| Compound | Symmetry | Case | Functional | Remark | Electron effective mass m* [m_0] |
|---|---|---|---|---|---|
| HfO2 | P3121 | - | AM05+U | - | 0.62 |
| RaAgSF | P4/nmm | under uniaxial strain of +3% in the [001] direction | r2SCAN | - | 0.31 |
| LiNbO3-type ZnSnO3 | R3c | under uniaxial strain of +3.6% in the [1-100] direction | WC | - | 0.18 |
| Hf3SnS5Se3 | P3m1 | - | r2SCAN+D3(BJ) | - | 0.53 |
| Zn2OCl2 | Fddd | under uniaxial strain of +0.5% in the [001] direction | PBEsol | - | 0.30 |
| Mg3SnSe4 | I-42m | - | r2SCAN | doubtful | 0.58 |
| HgCd4Te5 | R3m | - | LDA | doubtful: the gap is so narrow that the bands may be inverted | 0.03 |
| Rb4BeAsP | Cm | - | r2SCAN+D3(BJ)-ATM | - | 0.30 |
| In2GaAlN4 | Imm2 | +2% (001) biaxial strain, out-of-plane dimension fixed | PBEsol+D3 | - | 0.11 |
| Cs2SiH6 | Fm-3m | +2% axial strain along [001] at fixed cross-section | LDA | - | 0.41 |
| Ga2SeSTe | Cc | - | PBEsol | - | 0.35 |
| C11H20As2O3 | P1 | - | rVV10 | doubtful | 5.20 |